First-principles data

| formula | case | functional | remark | result |
|---|---|---|---|---|
| reaction MoOCl₄* + H* → MoOCl₃* + HCl* on Si-terminated Mo₅Si₃(110) | - | harmonic transition-state theory on rev-vdW-DF2 | this method missed its lab check on barriers; a bond is so stretched that an adsorbate may be little more than its pieces | log10 kb (s⁻¹ per site, unit coverages) at 300 °C 0.2 |
| non-crystalline In–Ga–Zn oxide with [In]:[Ga]:[Zn] = 1:3:2 | In atom (bonded to 5 O; 3.51 Å from the defect) at an O vacancy (charge 0; the missing O was bonded to 1 In and 2 Ga; nearest metals Ga at 1.5 Å, Ga at 1.6 Å, In at 2.7 Å, Zn at 3.3 Å and In at 3.5 Å) | r2SCAN | such values missed their lab check, which had only other elements; a learned potential made the glass | ¹¹⁵In quadrupolar coupling constant C_Q -219 MHz; quadrupolar asymmetry parameter ηQ 0.75 |